When TlZrTaO6 (P42nm) is calculated with DFT (r2SCAN), the average QTAIM charge of Tl is 1.72 e, the average QTAIM charge of Zr is 2.72 e, the average QTAIM charge of Ta is 3.06 e and the average QTAIM charge of O is -1.25 e.